Computed values

We ran DFT-HSE06 on A15 AuZr3 in No. 223 and found that its density of states within about 0.4 eV of the Fermi energy is 0.699 states/eV per atom and its frequency of the highest optical mode at Γ in the computed cell is 235.1 1/cm. We ran MS0 on Sn2GeSi in C2 and found that its heat of formation is 0.1 eV atom⁻¹. We ran DFT-PBEsol on cesium hexafluorocobaltate(IV) in No. 225 and found that its calculated E_gap is 0.0 eV. When theta-manganese mononitride in No. 139 is calculated with DFT-r2SCAN, the volume per atom is 9 Å^3/atom. When Cd2O8Sn3 in No. 12 (at 4.5 GPa) is calculated with DFT-r2SCAN, the volume per atom is 13 Å^3/atom. We ran SCAN on ZrNi2Al in P63/mmc and found that its volume per atom is 14 Å^3/atom. When AgAlMo2Ru4 in No. 166 is calculated with MACE-MPA-0 (machine-learned potential), the lowest ω_opt(Γ) (< 0 if imaginary) is 96.65 1/cm. When Au3Ga4Pt in No. 123 is calculated with HISS+SOC, the calculated E_gap is 0.0 eV.